Calculated properties

VCoB3 [Cmcm] was studied in r²SCAN, Reuss's bound at 300 K, where its r2SCAN Reuss-averaged bulk modulus at 300 K equals 291 GPa.

Within r²SCAN, Reuss's bound at 300 K, Th2Ir3Al9 [Cmcm] is found to have a r2SCAN Reuss-averaged bulk modulus at 300 K of 141.3 GPa.

Zr3Nb6Ge2C7 [R-3m] was studied in r²SCAN, Reuss's bound at 300 K, where its r2SCAN Reuss-averaged bulk modulus at 300 K equals 220.5 GPa.

Nb5Co3B10 [C2/m] was studied in r²SCAN, Reuss's bound at 300 K, where its r2SCAN Reuss-averaged bulk modulus at 300 K equals 283 GPa.

Within r²SCAN, Reuss's bound at 300 K, SmNbO4 [P2/c] is found to have a r2SCAN Reuss-averaged bulk modulus at 300 K of 152.7 GPa.

Mg3Rh4As [Im-3m] was studied in r²SCAN, Reuss's bound at 300 K, where its r2SCAN Reuss-averaged bulk modulus at 300 K equals 146.7 GPa.

BaSr [Pm-3m] was studied in r²SCAN, Reuss's bound at 300 K, where its r2SCAN Reuss-averaged bulk modulus at 300 K equals 9 GPa.

Within r²SCAN, Reuss's bound at 300 K, YZn4Al4P8 [P-3m1] is found to have a r2SCAN Reuss-averaged bulk modulus at 300 K of 81.1 GPa.

LuCrB4 [Pbam] was studied in r²SCAN, Reuss's bound at 300 K, where its r2SCAN Reuss-averaged bulk modulus at 300 K equals 201.3 GPa.

BaTb2O4 [Pnma] was studied in r²SCAN, Reuss's bound at 300 K, where its r2SCAN Reuss-averaged bulk modulus at 300 K equals 118.6 GPa.

gadolinium fluoride (GdF3) [P6_3/m] was studied in r²SCAN, Reuss's bound at 300 K, where its r2SCAN Reuss-averaged bulk modulus at 300 K equals 64.8 GPa.

Within r²SCAN, Reuss's bound at 300 K, LiZnSb [F-43m] is found to have a r2SCAN Reuss-averaged bulk modulus at 300 K of 44 GPa.